DFT results

* orthorhombic Rh3Te2 (Cmcm, orthorhombic): r2SCAN+rVV10 net magnetization 0.00 μ_B/atom
* orthorhombic MoTi3B4 (Amm2, orthorhombic): r2SCAN formation energy -0.88 eV atom⁻¹
* orthorhombic Zn2MgS3 (Cmc21, orthorhombic): the study of doping limits (r2SCAN+rVV10, against HSE06's band edges) n-type pinning energy below the CBM 0.37 eV, EF − EV at the p-type doping limit -0.06 eV
* cubic V4Mn3LaO12 (Im-3, cubic): r2SCAN+U formation energy -2.57 eV atom⁻¹
* pseudobrookite TiSc2O5: r2SCAN+rVV10 bulk elastic modulus 179 GPa
* monoclinic W3I7 (P21/c, monoclinic): r2SCAN shear modulus G 3 GPa, tensile modulus 8 GPa
* orthorhombic MoBiO4 (Cmcm, orthorhombic): r2SCAN bulk elastic modulus 136 GPa
* rhombohedral Bi2GeS4 (R-3m, rhombohedral), (0001) slab: r2SCAN+rVV10 electron affinity Eea calculated with a semilocal XC functional 5.12 eV, ionisation energy I at the semilocal level 5.95 eV
* Cu2CdSiTeSe3 (Cm): HSE06 theoretical band gap 1.41 eV
* B2 CuSc (Pm-3m, cubic), (110) slab: RPBE Ead of N using RPBE -1.79 eV
* tetragonal TaZrN (P4/nmm, tetragonal): r2SCAN+rVV10 formation energy -1.32 eV atom⁻¹
* orthorhombic Fe2Lu3Ge7 (Cmmm, orthorhombic): r2SCAN bulk elastic modulus 93 GPa